{"formula": "AlN3Ti4 MAX phase", "case": "r²SCAN geometry", "xc": "r²SCAN + Boltzmann transport with a constant mean free path", "remark": "not checked against measurements", "orbital contribution to the transverse MR ratio (3-axis avg., B·λ = 100 T·nm) [%]": 4.9, "orbital contribution to the transverse MR ratio (3-axis avg., B·λ = 1000 T·nm) [%]": 120, "longitudinal orbital magnetoresistance Δρ/ρ at Bℓ = 100 T nm, averaged over three axes [%]": 1.2, "longitudinal orbital magnetoresistance Δρ/ρ at Bℓ = 1000 T nm, averaged over three axes [%]": 21}
{"formula": "Pd2SiY", "sg": "Pnma", "case": "structure relaxed with r2SCAN, axes chosen so that a > b > c", "xc": "PBEsol + Boltzmann transport with a constant mean free path", "remark": "not checked against measurements", "orbital contribution to the transverse MR ratio (3-axis avg., B·λ = 100 T·nm) [%]": 2.4, "orbital contribution to the transverse MR ratio (3-axis avg., B·λ = 1000 T·nm) [%]": 64, "longitudinal orbital magnetoresistance Δρ/ρ at Bℓ = 100 T nm, averaged over three axes [%]": 1.0, "longitudinal orbital magnetoresistance Δρ/ρ at Bℓ = 1000 T nm, averaged over three axes [%]": 18}
{"formula": "Hf5Ir3", "sg": "P63/mcm", "case": "r2SCAN structure", "xc": "LAK + Boltzmann transport with a constant mean free path", "remark": "not checked against measurements", "orbital contribution to the transverse MR ratio (3-axis avg., B·λ = 100 T·nm) [%]": 5.0, "orbital contribution to the transverse MR ratio (3-axis avg., B·λ = 1000 T·nm) [%]": 97, "longitudinal orbital magnetoresistance Δρ/ρ at Bℓ = 100 T nm, averaged over three axes [%]": 2.3, "longitudinal orbital magnetoresistance Δρ/ρ at Bℓ = 1000 T nm, averaged over three axes [%]": 27}
{"formula": "InLaRh", "sg": "P-62m", "case": "r²SCAN geometry", "xc": "PBEsol + Boltzmann transport with a constant mean free path", "remark": "not checked against measurements", "orbital contribution to the transverse MR ratio (3-axis avg., B·λ = 100 T·nm) [%]": 3.0, "orbital contribution to the transverse MR ratio (3-axis avg., B·λ = 1000 T·nm) [%]": 64, "longitudinal orbital magnetoresistance Δρ/ρ at Bℓ = 100 T nm, averaged over three axes [%]": 1.8, "longitudinal orbital magnetoresistance Δρ/ρ at Bℓ = 1000 T nm, averaged over three axes [%]": 31}
{"formula": "CTi2Tl MAX phase", "case": "r²SCAN geometry", "xc": "r²SCAN + Boltzmann transport with a constant mean free path", "remark": "not checked against measurements", "orbital contribution to the transverse MR ratio (3-axis avg., B·λ = 100 T·nm) [%]": 1.3, "orbital contribution to the transverse MR ratio (3-axis avg., B·λ = 1000 T·nm) [%]": 38, "longitudinal orbital magnetoresistance Δρ/ρ at Bℓ = 100 T nm, averaged over three axes [%]": 0.19, "longitudinal orbital magnetoresistance Δρ/ρ at Bℓ = 1000 T nm, averaged over three axes [%]": 4.1}
{"formula": "SiTa2V3", "sg": "P6_3/mmc", "case": "r²SCAN geometry", "xc": "r²SCAN + SOC + Boltzmann transport with a constant mean free path", "remark": "not checked against measurements", "orbital contribution to the transverse MR ratio (3-axis avg., B·λ = 100 T·nm) [%]": 3.0, "orbital contribution to the transverse MR ratio (3-axis avg., B·λ = 1000 T·nm) [%]": 59, "longitudinal orbital magnetoresistance Δρ/ρ at Bℓ = 100 T nm, averaged over three axes [%]": 0.98, "longitudinal orbital magnetoresistance Δρ/ρ at Bℓ = 1000 T nm, averaged over three axes [%]": 20}
{"formula": "NbPZr", "sg": "Pnma", "case": "r2SCAN cell and atomic positions, with c > a > b", "xc": "LAK + Boltzmann transport with a constant mean free path", "remark": "not checked against measurements", "orbital contribution to the transverse MR ratio (3-axis avg., B·λ = 100 T·nm) [%]": 3.5, "orbital contribution to the transverse MR ratio (3-axis avg., B·λ = 1000 T·nm) [%]": 96, "longitudinal orbital magnetoresistance Δρ/ρ at Bℓ = 100 T nm, averaged over three axes [%]": 1.4, "longitudinal orbital magnetoresistance Δρ/ρ at Bℓ = 1000 T nm, averaged over three axes [%]": 24}
{"formula": "CNb2P MAX phase", "case": "r²SCAN geometry", "xc": "r²SCAN + Boltzmann transport with a constant mean free path", "remark": "not checked against measurements", "orbital contribution to the transverse MR ratio (3-axis avg., B·λ = 100 T·nm) [%]": 1.2, "orbital contribution to the transverse MR ratio (3-axis avg., B·λ = 1000 T·nm) [%]": 31, "longitudinal orbital magnetoresistance Δρ/ρ at Bℓ = 100 T nm, averaged over three axes [%]": 0.43, "longitudinal orbital magnetoresistance Δρ/ρ at Bℓ = 1000 T nm, averaged over three axes [%]": 12}
{"formula": "As2BaCu2", "sg": "I4/mmm", "case": "r²SCAN geometry", "xc": "HSE06 + Boltzmann transport with a constant mean free path", "remark": "not checked against measurements", "orbital contribution to the transverse MR ratio (3-axis avg., B·λ = 100 T·nm) [%]": 1.1, "orbital contribution to the transverse MR ratio (3-axis avg., B·λ = 1000 T·nm) [%]": 32, "longitudinal orbital magnetoresistance Δρ/ρ at Bℓ = 100 T nm, averaged over three axes [%]": 0.34, "longitudinal orbital magnetoresistance Δρ/ρ at Bℓ = 1000 T nm, averaged over three axes [%]": 8.8}
{"formula": "NaO4Pd3", "sg": "Pm-3n", "case": "r²SCAN geometry", "xc": "r²SCAN + Boltzmann transport with a constant mean free path", "remark": "not checked against measurements", "orbital contribution to the transverse MR ratio (3-axis avg., B·λ = 100 T·nm) [%]": 1.2, "orbital contribution to the transverse MR ratio (3-axis avg., B·λ = 1000 T·nm) [%]": 34, "longitudinal orbital magnetoresistance Δρ/ρ at Bℓ = 100 T nm, averaged over three axes [%]": 0.32, "longitudinal orbital magnetoresistance Δρ/ρ at Bℓ = 1000 T nm, averaged over three axes [%]": 4.1}
{"formula": "Sc2Pt", "sg": "Pnma", "case": "r2SCAN structure, axes b < a < c", "xc": "PBEsol + Boltzmann transport with a constant mean free path", "remark": "not checked against measurements", "orbital contribution to the transverse MR ratio (3-axis avg., B·λ = 100 T·nm) [%]": 2.5, "orbital contribution to the transverse MR ratio (3-axis avg., B·λ = 1000 T·nm) [%]": 56, "longitudinal orbital magnetoresistance Δρ/ρ at Bℓ = 100 T nm, averaged over three axes [%]": 0.97, "longitudinal orbital magnetoresistance Δρ/ρ at Bℓ = 1000 T nm, averaged over three axes [%]": 17}
{"formula": "In3Sr", "sg": "P6_3/mmc", "case": "r²SCAN geometry", "xc": "HSE06 + Boltzmann transport with a constant mean free path", "remark": "not checked against measurements", "orbital contribution to the transverse MR ratio (3-axis avg., B·λ = 100 T·nm) [%]": 3.4, "orbital contribution to the transverse MR ratio (3-axis avg., B·λ = 1000 T·nm) [%]": 80, "longitudinal orbital magnetoresistance Δρ/ρ at Bℓ = 100 T nm, averaged over three axes [%]": 1.4, "longitudinal orbital magnetoresistance Δρ/ρ at Bℓ = 1000 T nm, averaged over three axes [%]": 24}